W3MoS2Se6 [Pm], +4.5% uniaxial strain along [010] by GW (G₀W₀@PBE) -> calculated energy band gap 1.11 eV
ordered Ta0.25Nb0.75N [Pmm2], +1.5% biaxial strain in the (001) plane by PET-OMat-S (machine-learned potential) -> frequency of the lowest Γ-point optical mode (negative values denote imaginary frequencies) 163.6 cm-1
K3NaCr2O8 [P-3m1], +3% uniaxial strain along [0001], other dimensions held by r²SCAN -> calculated energy band gap 3.08 eV
phenacite-type Ge3N4 by r2SCAN+D3(BJ) -> calculated lowest direct bandgap 2.602 eV